{"compound": "bixbyite indium(III) oxide", "system": "In-site Cd (CdIn), charge 0, spin 1/2, on the In site with 6 O at a mean 2.19 Å, about C2 symmetry, nucleus: In with 6 O at 2.13 to 2.20 Å, 4.14 Å from the atom with the most spin, mean of 2 alike", "method": "r²SCAN on HSE06 geometries", "C_Q(¹¹⁵In) [MHz]": 144, "Voronoi spin population of the atom [electrons]": -0.001}
{"compound": "thermal ALD of Ni2Al3 on Al-terminated Ni2Al3(10-11) from Ni(CH2CHCH2)2, then Al(CH3)2Cl, then H2", "system": "doses: 10 Pa for 2 s then 100 Pa for 10 s then 100 Pa for 10 s, with 5 s purges", "method": "a mean-field microkinetic model on optB88-vdW//rev-vdW-DF2 (worse than guessing on published processes)", "remark": "this model missed its lab check; growth from the precursor alone may be false; the precursor already loosens a ligand as it lands; the model has no sink for the precursor's carbon, so any that stays limits growth; growth, with solid C favoured; the co-reactant alone keeps depositing its own metal", "net growth per cycle of aluminum at a deposition temperature of 400 °C [atoms/nm²]": 5.7, "net growth per cycle of nickel at a deposition temperature of 400 °C [atoms/nm²]": 3.8}
{"compound": "non-crystalline InGaZnO4 formed by cooling at 3 kelvin per picosecond", "system": "O atom (bonded to 1 In, 1 Ga and 1 Zn; to 1 In, 1 Ga and 2 Zn without the defect; 3.34 Å from the defect) at an O vacancy with one H 2.2 Å away (charge -1; as H on metal; the missing O was bonded to 1 In, 1 Ga and 2 Zn; the metals nearest to the vacant site are Ga at 1.7 Å, Zn at 1.8 Å, Zn at 2.3 Å, In at 2.4 Å and Zn at 2.9 Å)", "method": "r²SCAN", "remark": "not checked against measurements; a learned potential made the glass; metals trap two of the electrons, and in HSE06 such forms are almost never as stable as charge +1; without the cell's charged background, about 0.2 eV higher per unit of positive charge; with the core hole its sign may differ", "ΔE_B(O 1s, initial state) with respect to the pristine-film O average [eV]": -0.19, "defect-induced initial-state shift in the O 1s binding energy of the same atom [eV]": -0.55}
{"compound": "N dangling-bond site backed by two Si with F added, close to the Si3N4/polar-GaN interfaces", "system": "2.5 Å into amorphous Si3N4 from interface 2 (N face, (000-1), of GaN)", "method": "HSE06", "remark": "one site in one model; the passivant doesn't stay bonded at the defect; the defect moves or rebonds away from this site", "total spin moment in charge state +1 [μ_B]": 1, "shortest interatomic distance from the F atom to a bonded neighbour, Si, charge state +1 [angstrom]": 1.591, "IAO partial charge on F (charge state +1) [e]": -0.52, "largest local magnetic moment by Hirshfeld analysis, on N, charge state +1 [μ_B]": 0.52}